Simulation summary

## reaction Ti(Cp)* → Ti(cyclo[CCHCHCHCH])* + H* on Al-terminated γ-TiAl(110)
harmonic transition-state theory on optB88-vdW//rev-vdW-DF2 results
remark: the same calculation in rev-vdW-DF2 missed its lab check on barriers
decadic logarithm of the forward rate coefficient in s⁻¹ at 200 °C: -4.9
decadic logarithm of the forward rate coefficient in s⁻¹ at 300 °C: -1.9
decadic logarithm of the forward rate coefficient in s⁻¹ at 400 °C: 0.2
log10 of the reverse rate constant in s⁻¹ at 300 °C, per site at unit coverages: 0.5

## one NO molecule on free-standing pristine hexagonal bilayer SiO2, in its physisorption well on the way out
RPBE-D3(0) on r2SCAN+rVV10 geometries results
total spin magnetic moment: 1 μ_B

## Si-O cleavage by aqueous HO2⁻ (O-O bond preserved) in a Si(OH)3-OSiH3 cluster representing SiO2, associative pathway, 3 additional explicit waters, etchant concentration 1 mol/L
PBE0-D3(BJ)/SMD//B3LYP-D4 results
remark: this method missed its lab check
activation free energy at 25 °C (largest rise from the reactants or any earlier minimum): 69.5 kJ mol⁻¹
common logarithm of the transition-state theory (TST) rate per bond per second in 1 molar etchant at 25 °C: 0.6

## amorphous multicomponent oxide with In, Ga and Zn cations in a mole ratio of 1:1:4, Ga atom (bonded to 4 O; 3.73 Å from the defect) at an O vacancy holding one H (charge -1; as H on metal; the missing O was bonded to 1 In and 2 Zn; nearest metals Zn at 1.9 Å, Zn at 1.9 Å, In at 2.5 Å, Zn at 3.0 Å and Ga at 3.1 Å)
r2SCAN results
remark: such values missed their lab check; a learned potential made the glass; metals trap two of the electrons, and in HSE06 such forms are almost never as stable as charge +1; includes a lasting rearrangement of the glass
C_Q(⁷¹Ga): -13.6 MHz
quadrupolar asymmetry parameter η_Q: 0.54

## Au substituting for Si at the Σ5 (210)[001] symmetric tilt grain boundary in diamond-cubic Si, substituting for Si 0.8 Å from the boundary plane, charge 0, one solute atom per 0.99 nm²
r2SCAN results
remark: not checked against measurements
segregation energy relative to a substitutional site in bulk Si (negative = favorable segregation): -0.69 eV

## clean (001) surface of C54-TiSi2, reaction MoOF4 → MoF4* + O* (with further changes of bonds), surface cell area 1.57 nm²
rev-vdW-DF2//r2SCAN+rVV10 results
remark: r2SCAN+rVV10 missed its lab check on barriers; a higher saddle may lie on the way; a lower path may exist; its electronic state is in doubt; other bonds change too; the slab has a lower form
apparent barrier (transition state vs. separated reactants): -3.97 eV
max ΔE‡ from a minimum on the path: 0.12 eV

## the gas-phase dissociative ionization e⁻ + AuI → Au + I⁺ + 2 e⁻
B2GP-PLYP-D3(BJ)//ωB97X-D3(BJ) results
remark: not checked against measurements; includes a large, rough spin-orbit shift
thermochemical onset at 0 K: 12.58 eV

## (0001) surface of β-Si3N4 terminated by NH2 (6.0 nm⁻²) and NH (6.0 nm⁻²), etch step (*N)2(*NH)Ge(NH2) + HF(g) + H2O(g) → (*N)2(*NH)GeF + H2O(g) + NH3(g) (HF replacing NH2, with H2O as the proton's relay; Ge in place of the reacting Si atom), cell area 1.50 nm²
RPBE//r2SCAN+rVV10 results
remark: r2SCAN+rVV10 missed its lab check on barriers
activation energy from the adsorbed state: 0.99 eV
E(TS) − E(separated reactants): 0.29 eV
reverse barrier height measured from the adsorbed product state: 1.21 eV
maximum energy increase from any state to any later state along the reaction path, counting desorption: 0.99 eV

## AlN, C–H complex (C_N–H_i), net charge +1, electron spin 1/2, roughly Cs local symmetry
PBEsol on HSE06 geometries results
total net spin on aluminum atoms: 0.09 electrons
total net spin on carbon atoms: 0.43 electrons
total net spin on hydrogen atoms: 0.05 electrons
total net spin on nitrogen atoms: 0.44 electrons

## Sr3Hf2O7 member of the Ruddlesden-Popper homologous series, (001) film at +2% biaxial strain, space group Cmc21, the ideal Ruddlesden-Popper cell's axes a ≤ b
PBEsol on r2SCAN+rVV10 geometries results
remark: this method missed its lab check
ε_∞ along a: 4.21
ε_∞ (E ∥ b): 4.21
ε^∞_cc: 4.18

## AlNi3 (Pm-3m), interstitial F (F_i) diffusion, p(F2) = 1 bar, dilute-solution approximation, compound formation neglected
r2SCAN+rVV10 + harmonic transition-state theory on rescaled r2SCAN geometries and vibrations results
remark: not checked against measurements; run without spin, though r2SCAN would give the crystal moments
common logarithm of the permeability coefficient in atoms per metre per second at 100 °C: 1.4
common logarithm of the permeability coefficient in atoms per metre per second at 400 °C: 8.9
common logarithm of the permeability coefficient in atoms per metre per second at 800 °C: 12.3

## amorphous Si2N2O with surface coverages of 1.7 nm⁻² for NH2, 3.4 nm⁻² for OH and 3.4 nm⁻² for NH, RuO4 adsorbed, surface cell area 1.18 nm²
transition-state theory on rev-vdW-DF2//r2SCAN+rVV10 results
remark: not checked against measurements; an electron probably moves on adsorption; one patch of a glass that a learned potential made; the slab has a lower form
activation energy for molecular desorption from the Arrhenius equation at 250 °C: 0.30 eV
150 °C rate constant for desorption as the intact molecule, as log10(k/s⁻¹): 11.6
250 °C rate constant for desorption as the intact molecule, as log10(k/s⁻¹): 12.3
350 °C rate constant for desorption as the intact molecule, as log10(k/s⁻¹): 12.8
450 °C rate constant for desorption as the intact molecule, as log10(k/s⁻¹): 13.1

## aqueous equilibrium [Ce(H2O)9]⁴⁺ + Cl⁻ ⇌ [CeCl(H2O)7]³⁺ + 2 H2O
r2SCAN-D4/SMD//B3LYP-D4 with no outer waters results
remark: the same calculation in ωB97M-V/SMD missed its lab check; the method's mean absolute error on like measurements is 8.8 log units
log10 of the association constant at 25 °C: 11.7

## isolated HfO2(111) slab of 3 cation planes constructed from the rhombohedral R3 phase, indexing cell: 5.1 × 5.1 × 5.1 Å, surfaces: bare, face naming: by as-cut polarization
r2SCAN+rVV10 results
remark: not checked against measurements; the film left that phase as it relaxed, and what it became depends on the search; the k-mesh can miss a band edge
ionization energy (IE) of the surface toward which the polarization points: 7.22 eV
ionization energy of the negative polar surface: 7.22 eV
EA (positive polar face): 2.40 eV
depth of the conduction band minimum below the vacuum level of the negative polar face: 2.40 eV
computed energy gap (counting any surface states): 4.82 eV

## OH-terminated amorphous Ta2O5 (4.7 OH nm⁻²), reaction C3H9OSi* + H* → C3H10OSi at a full inhibitor layer of (dimethylamino)trimethylsilane (bound by SiMe3(NMe2) + H* → SiC3H9* + C2H7N; 3.9 per nm²), surface cell area 1.27 nm²
transition-state theory on r2SCAN+rVV10 results
remark: this method missed its lab check on layers' densities and losses; one patch of a glass that a learned potential made; the slab has a lower form
Arrhenius activation energy of the forward reaction at 250 °C: 1.11 eV
log10 of the forward-reaction A-factor (in 1/s) at 250 °C: 12.8
log10 k_fwd (k_fwd in s⁻¹) at 250 °C: 2.1
log10 of the backward rate constant (s⁻¹) at 250 °C: 7.8
Arrhenius activation energy for product desorption into the gas phase at 250 °C: 0.85 eV
log10 A (s⁻¹) for desorption of the gaseous product at 250 °C: 19.4

## SiO2 on Si(110), model 2, Si dangling bond (backed by three Si, a centre of the Pb family) near the interface, z = 2.2 Å into Si, with z = 0 at interface 2
TASK results
remark: one site in one model; one charge is only metastable; the same calculation in HSE06 failed its lab check
thermodynamic transition level ε(+1/0) relative to the Si valence band maximum: -0.12 eV

## Si at the coincidence interface of Mo(110) with Si-terminated 3C-SiC(111), one solute atom per 0.84 nm², with SiC strained 2.3% and 0.2% to fit a 6:5 surface-cell match at 19.5° rotation
RPBE results
remark: the same calculation in r2SCAN missed its lab check; an idealized interface, with no sites tried inside the SiC; includes a transfer of charge that parted faces wouldn't have
Rice-Wang change in cleavage work per impurity atom (negative when embrittling), impurity left on the SiC side of the cleaved interface: -0.24 eV

## InGaZnO4 (P2/m), Al on Ga's site next to a vacancy of In, Ga and Zn ordered in rows, charge -3, on the In site with 6 O at 2.15 to 2.21 Å
r2SCAN results
Bader charge of one O atom 1.2 Å from the defect center: -1.42 e
Bader charge of one O atom 1.9 Å from the defect center: -1.43 e
O Bader charge averaged over 2 atoms located 2.8 Å from the center of the defect: -1.27 e
Bader charge of one In atom 2.8 Å from the defect center: 1.94 e
Bader charge of one In atom 2.9 Å from the defect center: 1.93 e
Bader charge of one O atom 3.0 Å from the defect center: -1.43 e

## Ge impurity at the (10-11) symmetric tilt boundary with [1-210] tilt axis in hexagonal close-packed Ru, one solute per 0.66 nm² of GB, occupying the Ru site that is most compressed
r2SCAN results
remark: this method missed its lab check
segregation energy relative to a substitutional site in bulk Ru (negative = favorable segregation): -0.71 eV

## bulk Si (Fd-3m) containing Sb_Si defects at a site fraction of 0.463% (2.3×10²⁰ cm⁻³), regularly spaced neutral dopants, constrained to the pristine r2SCAN cell, no SO coupling
r2SCAN results
remark: not checked against measurements
E_F relative to the CB edge (undoped host, equal number of excess electrons, jellium countercharge): 0.120 eV

## aqueous conversion of [Au(CH4N2S)(H2O)]⁺ and CH4N2S into [Au(CH4N2S)2]⁺ and H2O, ligand, in any protonation state: thiourea
PBE0-D3(BJ)/SMD//B3LYP-D4 with 12 explicit outer waters results
remark: the same calculation in ωB97M-V/SMD missed its lab check; the method's mean absolute error on like measurements is 2.2 log units; a structure keeps a stray imaginary mode
log10 of the association constant at 25 °C: 11.9

## (0001) plane of graphite, one impact of a neutral 36 eV Ar atom, incident along the normal, aimed at a point 0.1 Å from the highest C atom, on a line that passes 0.10 Å from C at the top and 1.36 Å from C at the top, slab at 0 K
r2SCAN molecular dynamics results
remark: one trajectory, not a mean
end-of-run kinetic energy of the non-escaping atoms at t = 163 fs: 12.88 eV
increase in potential energy at the end of the 163 fs run: 10.37 eV
E_diss (damping into the surrounding solid, end of the 163 fs run): 5.00 eV

## gas-phase reaction La(tBu)3 → La(tBu)2 + tBu
a collision-limit estimate on r2SCAN-D4//PBE0-D3(BJ) results
remark: not checked against measurements
log₁₀ of the upper-bound high-pressure-limit rate coefficient in s⁻¹ at 200 °C: -2.8
log₁₀ of the upper-bound high-pressure-limit rate coefficient in s⁻¹ at 300 °C: 1.2
log₁₀ of the upper-bound high-pressure-limit rate coefficient in s⁻¹ at 400 °C: 4.0

## CCHCCHCO(ads) → CHCCHC(ads) + CO(ads) on Rh(111)
harmonic transition-state theory on rev-vdW-DF2 results
remark: this method missed its lab check on barriers
decadic logarithm of the forward rate coefficient in s⁻¹ at 200 °C: 5.7
decadic logarithm of the forward rate coefficient in s⁻¹ at 300 °C: 7.2
decadic logarithm of the forward rate coefficient in s⁻¹ at 400 °C: 8.3
log10 of the reverse rate constant in s⁻¹ at 300 °C, per site at unit coverages: 0.8

## molybdenum–palladium neutral-atom pair in isolation, lowest electronic state found, classical scattering, repulsive part of the potential, vs. center-of-mass energy
scalar-relativistic PBE0 results
remark: not checked against measurements
transport cross section at 100 eV: 4.60 Å²
transport cross section at 300 eV: 3.04 Å²
transport cross section at 1000 eV: 1.79 Å²
transport cross section at 3000 eV: 0.968 Å²

## Cu2La (P6/mmm)
r2SCAN results
remark: not checked against measurements
(ρ₀λ)_a, constant mean free path: 9.96 ×10⁻¹⁶ Ω m²
c-axis ρ₀λ figure of merit in the constant-mean-free-path approximation: 15.7 ×10⁻¹⁶ Ω m²
(ρ₀λ)_avg, average over transport directions, constant mean free path: 11.3 ×10⁻¹⁶ Ω m²

## gas-phase dissociation Sn(O)Me2⁻ → SnMe2⁻ + O
ωB97M-V//ωB97X-D3(BJ) results
remark: not checked against measurements
ΔE of dissociation at 0 K: 4.08 eV

## CoSi (P213), O trapped at a vacancy of Si, O next to 1 Si and 3 Co
r2SCAN+rVV10 on rescaled r2SCAN geometries results
remark: not checked against measurements
E_b of interstitial O to the vacancy (no ZPE, E_b > 0 for attraction): 2.16 eV
energy released when the vacancy captures an interstitial O atom (positive if exothermic, with r²SCAN zero-point correction): 2.18 eV

## a-Ga-Zn-O (cation ratio Ga:Zn = 5:1), Ga atom (bonded to 4 O; 3.91 Å from the defect) at interstitial H (charge +1; as a hydroxyl; nearest metals Ga at 2.4 Å, Ga at 2.6 Å, Ga at 2.6 Å, Ga at 2.8 Å and Ga at 3.4 Å)
r2SCAN results
remark: not checked against measurements; a learned potential made the glass; includes a lasting rearrangement of the glass; without the cell's charged background, about 0.2 eV higher per unit of positive charge; with the core hole its sign may differ
initial-state Ga 1s core-level binding energy shift relative to the Ga average in the defect-free film: -0.18 eV
change in the atom's initial-state Ga 1s binding energy on introducing the defect: -0.08 eV

## amorphous In-Ga-Zn oxide (In:Ga:Zn = 2:1:3), O atom (bonded to 2 In and 2 Zn; 3.21 Å from the defect) at interstitial H (charge +1; as a hydroxyl; nearest metals Zn at 2.3 Å, Zn at 2.4 Å, Ga at 2.5 Å, In at 2.9 Å and In at 2.9 Å)
LAK on r2SCAN geometries results
remark: such values missed their lab check; a learned potential made the glass
¹⁷O quadrupolar coupling constant C_Q: -1.31 MHz

## the aqueous oxidation of the Si-Si bond of SiHF2-SiH3 (a cluster model of silicon) by H2O2, 3 further explicit waters, etchant at 1 mol/L, multistep oxidation
r2SCAN-D4/SMD//B3LYP-D4 results
remark: this method missed its lab check
ΔG of the reactant complex vs. separated reactants (25 °C): 23.6 kJ mol⁻¹
free energy of TS1 (Si–O formation with H transfer) relative to the isolated reactants at 25 °C: 21.7 kJ mol⁻¹
ΔG_IM relative to the sum of the isolated reactants (adduct intermediate, T = 25 °C): 18.4 kJ mol⁻¹
G(TS2) − G(separated reactants) for Si–O bond making, Si–Si and O–O bond breaking and H transfer at 25 °C: 18.4 kJ mol⁻¹
Gibbs free energy of the product complex relative to the separated reactants at 25 °C: -517.6 kJ mol⁻¹

## CdTe (F-43m), slip by 1/2[110] on (001), between atomic planes 1.64 Å apart
r2SCAN results
remark: not checked against measurements
unstable SFE with both in-plane and out-of-plane relaxation: 927 mJ/m²
fractional slip displacement at the energy maximum, with lateral as well as normal relaxation: 0.5